- CaZn2Sn2 (Fmmm): r²SCAN mean atomic volume 23.3 Å³/atom
- AuRb4I2Cl (P2/m, monoclinic), Se atom occupying a Cl lattice site (SeCl), sublattice concentration 1/4: HSE energy of substitution 2.99 eV
- CuNiPtTa (I-4m2, tetragonal): EAM (force field) lowest zone-center optical phonon frequency (negative if imaginary) 113.6 cm^-1
- InGa5Te3Se3, neutral Te-on-Ga antisite (site 5 of 5) in a sheet, 36-atom cell: HSE calculated largest Eg near the Fermi energy 1.235 eV, calculated highest occupied to lowest unoccupied eigenvalue gap 0.000 eV
- tetragonal HfSrO3, Sb atom occupying a Hf lattice site (SbHf), sublattice concentration 1/6: r2SCAN+rVV10 (remark: doubtful: the moment doesn't fit the electron count, so bands are partly filled on this k-mesh) calculated largest Eg near the Fermi energy 2.742 eV, calculated highest occupied to lowest unoccupied eigenvalue gap 0.000 eV; vs observed: undoped HfSrO3 (cubic perovskite, Pm-3m): band gap = 6.1 eV
- Ag2CsBrCl2 (Cmcm, orthorhombic): r²SCAN electron effective mass 0.43 mₑ
- Tl2MgSiSe4 (I-42m, tetragonal): PET-MAD-S 1.6 (machine-learned potential) (remark: without LO-TO splitting) highest phonon wavenumber at q = 0 (without LO–TO splitting) 406 cm^-1
- ordered Ga0.875Al0.125As0.875Sb0.125 (R3m, rhombohedral), neutral Ga-on-As antisite (GaAs) (site 5 of 7), 48-site supercell: CAM-B3LYP (remark: doubtful: the moment doesn't fit the electron count, so bands are partly filled on this k-mesh) calculated highest occupied to lowest unoccupied eigenvalue gap 0.000 eV, M_tot per cell 1 Bohr magnetons, largest on-site spin moment 0.125 Bohr magnetons
- PtBaGe3 (I4mm, tetragonal), (100) surface, 4.6 Å slab: BEEF-vdW electron work function 3.79 eV
- ZrVSb (I4/mmm): r2SCAN-L density of states N(E) averaged over approximately EF ± 0.2 eV 0.612 states/eV per atom
- Sn2V (I4/mcm, tetragonal), (101) surface, 8.3 Å slab: HSE density of states N(E) averaged over approximately EF ± 0.2 eV 0.445 states/eV per atom
- In2S3 (R-3c), Co substituting for In, 1 in 12: r²SCAN energy of substitution 1.65 eV
- SrBa2S3 (P-3m1, trigonal): AM05 E_form -2.24 eV/atom
- TiBi2O5 (Cmc2_1, orthorhombic), S atom occupying an O lattice site (SO) (1-fold site), sublattice concentration 1/20: HSE cell length a 16.43 Å, lattice parameter b 5.688 Å, unit-cell parameter c 5.689 Å, average distance from the impurity site to its closest neighbour 2.246 Å, volume change per atom 3.576 %
- Cs4LiAg3Ti2Te8 (C2): PET-MAD-S 1.6 (machine-learned potential) mean atomic volume 36.2 Å³/atom
- ThCs2I6 (P-3m1, trigonal), Cl atom occupying an I lattice site (ClI), sublattice concentration 1/18: r²SCAN energy of substitution -0.97 eV
- Zr3SiO (Cmcm), (100) surface, 3.5 Å film: HSE12s electron work function 3.30 eV
- ordered In0.5Ga0.5P (P3m1, trigonal), neutral In vacancy (VIn), 36-site supercell: r²SCAN (remark: doubtful) M_tot per cell 0.248 Bohr magnetons, largest on-site spin moment 0.067 Bohr magnetons
- ScLiI4 (C2/m, monoclinic), sheet, 2 layers thick: HSE06+D3 energy of cleavage 0.13 J m⁻²
- Zr5Ge3N (P6_3/mcm, hexagonal), Hf atom occupying a Zr lattice site (HfZr) (8-fold site), 5% Hf substitution: GGA-PBEsol density of states N(E) averaged over approximately EF ± 0.4 eV 0.455 states/eV per atom
- Al2InIr3 (P4/mmm, tetragonal), (110) surface, 6.3 Å slab: PET-MAD-S 1.6 (machine-learned potential) surface energy σ 1.98 J m⁻²
- Rb5CoTeO2 (P4/mmm), neutral Rb vacancy (10-fold site), 36-atom cell, from the pure elements: r²SCAN defect formation enthalpy ΔHf 0.98 eV
- Sc5SeS5 (P-1, triclinic), (010) surface, 16.4 Å slab: WC (remark: doubtful: it includes the strain energy of another functional's geometry) surface energy σ 1.59 J m⁻²
- CoFe4Mn (P3m1, trigonal): PBEsol+DMFT calculated band gap 0.00 eV